Calculated properties

compound	space group	functional	remark	result	experiment
Ba6ZnRu2O12	C2/m, no. 12	r²SCAN	-	largest phonon frequency in the Brillouin zone 699 cm^-1; mean vibrational frequency 269 cm^-1; Debye temperature from the mean lattice vibrational frequency 517 K; largest gap in the vibrational density of states (VDOS) 19 cm^-1; zero-point energy 50.1 meV per atom; constant-volume specific heat (Cv, 298 K) 0.345 J g⁻¹ K⁻¹	-
C12H4F6	C2/c, no. 15	r2SCAN+rVV10	-	largest phonon frequency in the Brillouin zone 3229 cm^-1; maximum longitudinal phonon frequency at the Gamma point 3229 cm^-1; mean vibrational frequency 885 cm^-1; Debye temperature from the mean lattice vibrational frequency 1698 K; largest gap in the vibrational density of states (VDOS) 1543 cm^-1; zero-point energy 164.6 meV per atom	-
SrLa2O4	Pnma, no. 62	r²SCAN	-	largest phonon frequency in the Brillouin zone 568 cm^-1; maximum longitudinal phonon frequency at the Gamma point 568 cm^-1; mean vibrational frequency 233 cm^-1; Debye temperature from the mean lattice vibrational frequency 448 K; largest gap in the vibrational density of states (VDOS) 30 cm^-1; zero-point energy 43.4 meV per atom	-
KLiBeF4	P63	r²SCAN	-	largest phonon frequency in the Brillouin zone 905 cm^-1; maximum longitudinal phonon frequency at the Gamma point 905 cm^-1; mean vibrational frequency 350 cm^-1; Debye temperature from the mean lattice vibrational frequency 671 K; largest gap in the vibrational density of states (VDOS) 166 cm^-1; zero-point energy 65.1 meV per atom	-
ordered HgSe0.75S0.25	Pmn21, no. 31	r2SCAN+rVV10	may be too low, without LO-TO splitting	largest phonon frequency in the Brillouin zone 256 cm^-1	-
Sr2CeO4	Pbam	r²SCAN	-	largest phonon frequency in the Brillouin zone 565 cm^-1; mean vibrational frequency 257 cm^-1; Debye temperature from the mean lattice vibrational frequency 493 K; largest gap in the vibrational density of states (VDOS) 0 cm^-1; zero-point energy 47.8 meV per atom; constant-volume specific heat (Cv, 298 K) 0.397 J g⁻¹ K⁻¹	-
Ca3Se2S	Immm, no. 71	r2SCAN+rVV10	-	largest phonon frequency in the Brillouin zone 309 cm^-1; maximum longitudinal phonon frequency at the Gamma point 309 cm^-1; mean vibrational frequency 170 cm^-1; Debye temperature from the mean lattice vibrational frequency 327 K; largest gap in the vibrational density of states (VDOS) 0 cm^-1; zero-point energy 31.7 meV per atom	-
RuTa2O7F	Cmmm, no. 65	r²SCAN	-	largest phonon frequency in the Brillouin zone 1000 cm^-1; mean vibrational frequency 378 cm^-1; Debye temperature from the mean lattice vibrational frequency 725 K; largest gap in the vibrational density of states (VDOS) 0 cm^-1; zero-point energy 70.3 meV per atom; constant-volume specific heat (Cv, 298 K) 0.345 J g⁻¹ K⁻¹	-
ordered Ga0.875Al0.125As	F-43m, no. 216	r²SCAN	-	largest phonon frequency in the Brillouin zone 370 cm^-1; maximum longitudinal phonon frequency at the Gamma point 366 cm^-1; mean vibrational frequency 189 cm^-1; Debye temperature from the mean lattice vibrational frequency 363 K; largest gap in the vibrational density of states (VDOS) 66 cm^-1; zero-point energy 35.2 meV per atom	-
CsTbCdSe3	Cmcm, no. 63	r2SCAN+rVV10	-	largest phonon frequency in the Brillouin zone 220 cm^-1; maximum longitudinal phonon frequency at the Gamma point 220 cm^-1; mean vibrational frequency 111 cm^-1; Debye temperature from the mean lattice vibrational frequency 213 K; largest gap in the vibrational density of states (VDOS) 0 cm^-1; zero-point energy 20.6 meV per atom	-
Sm3RuO7	Amm2, no. 38	r²SCAN	-	largest phonon frequency in the Brillouin zone 763 cm^-1; mean vibrational frequency 322 cm^-1; Debye temperature from the mean lattice vibrational frequency 617 K; largest gap in the vibrational density of states (VDOS) 0 cm^-1; zero-point energy 59.8 meV per atom; constant-volume specific heat (Cv, 298 K) 0.329 J g⁻¹ K⁻¹	-
ZrSi2	Pnma, no. 62	r²SCAN	-	largest phonon frequency in the Brillouin zone 401 cm^-1; mean vibrational frequency 253 cm^-1; Debye temperature from the mean lattice vibrational frequency 486 K; largest gap in the vibrational density of states (VDOS) 17 cm^-1; zero-point energy 47.1 meV per atom; constant-volume specific heat (Cv, 298 K) 0.444 J g⁻¹ K⁻¹	ZrSi2 (Cmcm): Debye temperature = 678 K
K4La3NpSe8	R-3m	r2SCAN+rVV10	-	largest phonon frequency in the Brillouin zone 198 cm^-1; maximum longitudinal phonon frequency at the Gamma point 198 cm^-1; mean vibrational frequency 117 cm^-1; Debye temperature from the mean lattice vibrational frequency 224 K; largest gap in the vibrational density of states (VDOS) 0 cm^-1; zero-point energy 21.7 meV per atom	-
AgCuHgSiS4	I-4, no. 82	r²SCAN	-	largest phonon frequency in the Brillouin zone 517 cm^-1; maximum longitudinal phonon frequency at the Gamma point 511 cm^-1; mean vibrational frequency 208 cm^-1; Debye temperature from the mean lattice vibrational frequency 399 K; largest gap in the vibrational density of states (VDOS) 88 cm^-1; zero-point energy 38.6 meV per atom	-
Rb2Hg2PdBr8	C2/m, no. 12	r2SCAN+rVV10	-	largest phonon frequency in the Brillouin zone 254 cm^-1; maximum longitudinal phonon frequency at the Gamma point 254 cm^-1; mean vibrational frequency 95 cm^-1; Debye temperature from the mean lattice vibrational frequency 182 K; largest gap in the vibrational density of states (VDOS) 42 cm^-1; zero-point energy 17.7 meV per atom	-
Ba3MnSb2O9	P-3m1	r2SCAN+U	may be too low, without LO-TO splitting	largest phonon frequency in the Brillouin zone 697 cm^-1	-
Ca5Ga3	I4/mcm, no. 140	r²SCAN	-	largest phonon frequency in the Brillouin zone 223 cm^-1; mean vibrational frequency 126 cm^-1; Debye temperature from the mean lattice vibrational frequency 242 K; largest gap in the vibrational density of states (VDOS) 16 cm^-1; zero-point energy 23.5 meV per atom; constant-volume specific heat (Cv, 298 K) 0.471 J g⁻¹ K⁻¹	-
LiAl(CN2)2	Pbcn, no. 60	r²SCAN	-	largest phonon frequency in the Brillouin zone 2315 cm^-1; mean vibrational frequency 620 cm^-1; Debye temperature from the mean lattice vibrational frequency 1190 K; largest gap in the vibrational density of states (VDOS) 707 cm^-1; zero-point energy 115.3 meV per atom; constant-volume specific heat (Cv, 298 K) 1.09 J g⁻¹ K⁻¹	-
FeAl	P4/mmm, no. 123	r²SCAN	-	largest phonon frequency in the Brillouin zone 398 cm^-1; mean vibrational frequency 245 cm^-1; Debye temperature from the mean lattice vibrational frequency 471 K; largest gap in the vibrational density of states (VDOS) 0 cm^-1; zero-point energy 45.6 meV per atom; constant-volume specific heat (Cv, 298 K) 0.530 J g⁻¹ K⁻¹	-
ordered Hg0.125Cd0.875Te	F-43m, no. 216	r2SCAN+rVV10	-	largest phonon frequency in the Brillouin zone 164 cm^-1; maximum longitudinal phonon frequency at the Gamma point 164 cm^-1; mean vibrational frequency 99 cm^-1; Debye temperature from the mean lattice vibrational frequency 190 K; largest gap in the vibrational density of states (VDOS) 0 cm^-1; zero-point energy 18.4 meV per atom	-
CaLaFeTiO6	Pc, no. 7	r2SCAN+U	-	largest phonon frequency in the Brillouin zone 747 cm^-1; mean vibrational frequency 326 cm^-1; Debye temperature from the mean lattice vibrational frequency 626 K; largest gap in the vibrational density of states (VDOS) 123 cm^-1; zero-point energy 60.7 meV per atom; constant-volume specific heat (Cv, 298 K) 0.526 J g⁻¹ K⁻¹	-
CaSeO4·2H2O	C2/c, no. 15	r2SCAN+rVV10	-	largest phonon frequency in the Brillouin zone 3642 cm^-1; maximum longitudinal phonon frequency at the Gamma point 3642 cm^-1; mean vibrational frequency 812 cm^-1; Debye temperature from the mean lattice vibrational frequency 1557 K; largest gap in the vibrational density of states (VDOS) 1769 cm^-1; zero-point energy 151.0 meV per atom	-
Zn2P2S6	C2/m, no. 12	r2SCAN+rVV10	-	largest phonon frequency in the Brillouin zone 606 cm^-1; maximum longitudinal phonon frequency at the Gamma point 600 cm^-1; mean vibrational frequency 255 cm^-1; Debye temperature from the mean lattice vibrational frequency 489 K; largest gap in the vibrational density of states (VDOS) 106 cm^-1; zero-point energy 47.4 meV per atom	-
Ba2ZnSi2S7	C2/c, no. 15	r2SCAN+rVV10	-	largest phonon frequency in the Brillouin zone 631 cm^-1; maximum longitudinal phonon frequency at the Gamma point 631 cm^-1; mean vibrational frequency 234 cm^-1; Debye temperature from the mean lattice vibrational frequency 448 K; largest gap in the vibrational density of states (VDOS) 35 cm^-1; zero-point energy 43.5 meV per atom	-
BiGa2Se4	P4/nnc	r2SCAN+rVV10	-	largest phonon frequency in the Brillouin zone 296 cm^-1; mean vibrational frequency 144 cm^-1; Debye temperature from the mean lattice vibrational frequency 276 K; largest gap in the vibrational density of states (VDOS) 9 cm^-1; zero-point energy 26.8 meV per atom; constant-volume specific heat (Cv, 298 K) 0.250 J g⁻¹ K⁻¹	-
Ca2BrClF2	P4mm	r2SCAN+rVV10	-	largest phonon frequency in the Brillouin zone 445 cm^-1; maximum longitudinal phonon frequency at the Gamma point 445 cm^-1; mean vibrational frequency 206 cm^-1; Debye temperature from the mean lattice vibrational frequency 395 K; largest gap in the vibrational density of states (VDOS) 0 cm^-1; zero-point energy 38.3 meV per atom	-
HfPN3	C2/c, no. 15	r²SCAN	-	largest phonon frequency in the Brillouin zone 1199 cm^-1; maximum longitudinal phonon frequency at the Gamma point 1162 cm^-1; mean vibrational frequency 511 cm^-1; Debye temperature from the mean lattice vibrational frequency 980 K; largest gap in the vibrational density of states (VDOS) 106 cm^-1; zero-point energy 95.0 meV per atom	-
PdGa	P213, no. 198	r²SCAN	-	largest phonon frequency in the Brillouin zone 237 cm^-1; mean vibrational frequency 142 cm^-1; Debye temperature from the mean lattice vibrational frequency 273 K; largest gap in the vibrational density of states (VDOS) 0 cm^-1; zero-point energy 26.5 meV per atom; constant-volume specific heat (Cv, 298 K) 0.271 J g⁻¹ K⁻¹	-
SmMoO4Cl	C2/m, no. 12	r²SCAN	-	largest phonon frequency in the Brillouin zone 997 cm^-1; maximum longitudinal phonon frequency at the Gamma point 996 cm^-1; mean vibrational frequency 328 cm^-1; Debye temperature from the mean lattice vibrational frequency 630 K; largest gap in the vibrational density of states (VDOS) 342 cm^-1; zero-point energy 61.1 meV per atom	-
Ba2FeInO5	Cmc21, no. 36	r2SCAN+U	-	largest phonon frequency in the Brillouin zone 678 cm^-1; maximum longitudinal phonon frequency at the Gamma point 678 cm^-1; mean vibrational frequency 269 cm^-1; Debye temperature from the mean lattice vibrational frequency 516 K; largest gap in the vibrational density of states (VDOS) 22 cm^-1; zero-point energy 50.1 meV per atom	-
Mn3Nb6O11	P-3m1, no. 164	r2SCAN+U	-	largest phonon frequency in the Brillouin zone 693 cm^-1; mean vibrational frequency 338 cm^-1; Debye temperature from the mean lattice vibrational frequency 649 K; largest gap in the vibrational density of states (VDOS) 0 cm^-1; zero-point energy 63.0 meV per atom; constant-volume specific heat (Cv, 298 K) 0.438 J g⁻¹ K⁻¹	-
CsNdP4O12	P21, no. 4	r²SCAN	-	largest phonon frequency in the Brillouin zone 1350 cm^-1; maximum longitudinal phonon frequency at the Gamma point 1350 cm^-1; mean vibrational frequency 499 cm^-1; Debye temperature from the mean lattice vibrational frequency 957 K; largest gap in the vibrational density of states (VDOS) 91 cm^-1; zero-point energy 92.8 meV per atom	-